Q: What does HSE06 hybrid DFT give for a nickel-for-indium substitution in c-In₂O₃ (-1 charge state, total spin 1, In site with 6 bonds to O averaging 2.18 Å, approximate point group S₆)?
A: The total net spin on indium atoms is 0.01 electrons, the total net spin on nickel atoms is 1.76 electrons and the total net spin on oxygen atoms is 0.23 electrons.

Task: estimate the PBEsol on HSE06 geometries result for a vacant indium site neighboring a vacant phosphorus site in InP (-1 charge state, S = 1/2, near-C3v symmetry) (remark: this charge is never the stable one).
Answer: total net spin on indium atoms 0.65 electrons and total net spin on phosphorus atoms 0.35 electrons